Calculated properties

Compound; Symmetry; System; Functional; Remark; Ionization potential (IP) [eV]
monoclinic AgCuS2; #14; (010) facet, 7.0 Å thick film; PBEsol+D3(BJ); -; 5.42
Pb5S4Se; Immm; (100) surface, 4.3 Å film; AM05; -; 4.72
monoclinic Bi2Sb2Se3Te3; #8; two-dimensional structure, 3-layer-thick film; HSE06@PBE; doubtful; 5.50
La2NiSnO6; P21/c; (010) surface, 5.8 Å film; DFT (PBE); -; 4.48
α-cristobalite-like CO2; #92; (001) facet, 12.7 Å thick film; HSE06 hybrid DFT; -; 10.57
monoclinic SnPtS2Se2; #10; two-dimensional structure, 2-layer-thick film; vdW-DF; -; 6.04
monoclinic Ga2Al3Sb5; #8; (11-20) facet, 8.7 Å thick film; MS2; -; 4.95
trigonal Pb3STe2; #164; (10-10) facet, 11.7 Å thick film; DFT (PBE); -; 4.56
monoclinic HfO2; -; (001) facet, 10.3 Å thick film; DFT (PBEsol); -; 7.12
monoclinic InGaSe2; #8; two-dimensional structure, 2-layer-thick film; r2SCAN+rVV10; -; 5.84
Pt4SeS5Te2; -; two-dimensional structure; DFT (PBE); doubtful; 5.16
CsI; -; film, in (001) orientation,, ≈8-Å-thick layer; DFT (PBE); -; 5.45